crystal & system & method & remark & result \\
\hline
vacancy-compensated Ca-doped wurtzite AlN (Ca on 12.5% of cation sites, vacancies on 4.17% of N sites) & σ = 0, monodomain, single SQS configuration, Al$_{42}$Ca$_{6}$N$_{46}$ & PBEsol & not checked against measurements & elastic constant C11 275 GPa; elastic constant C12 116 GPa; elastic constant C13 101 GPa; elastic constant C33 256 GPa; elastic constant C44 89 GPa \\
Al-doped polar orthorhombic Hf$_{0.5}$Zr$_{0.5}$O$_{2}$ (Pca2₁) with Al on 6.25% of cation sites and charge-compensating vacancies on 1.56% of O sites & Hf$_{15}$Zr$_{15}$Al$_{2}$O$_{63}$ SQS (one configuration), (111) film, in-plane strain +1% biaxial, single domain, long axis labelled 1, polarization axis labelled 3 with its sense taken from the fluorite parent & LDA & not checked against measurements & elastic constant C11 331 GPa; elastic constant C22 386 GPa; elastic constant C33 391 GPa; elastic constant C23 133 GPa; elastic constant C13 105 GPa; elastic constant C12 134 GPa \\
polar orthorhombic (Pca21) HfO2 with uncompensated vacancies on 1.56% of the O sites & (001) film at +2% biaxial strain, Hf32O63 cell, single domain, axis 1 the long one and 3 along the polarization as counted from fluorite & PBEsol & not checked against measurements & elastic constant C11 283 GPa; elastic constant C22 366 GPa; elastic constant C33 339 GPa; elastic constant C23 108 GPa; elastic constant C13 80 GPa; elastic constant C12 92 GPa \\
Mg/Zr co-substituted wurtzite AlN with cation-site fractions of 4.17% Mg and 4.17% Zr & σ = 0, monodomain, single SQS configuration, Al$_{44}$Mg$_{2}$Zr$_{2}$N$_{48}$ & PBEsol & not checked against measurements & elastic constant C11 352 GPa; elastic constant C12 137 GPa; elastic constant C13 113 GPa; elastic constant C33 312 GPa; elastic constant C44 104 GPa \\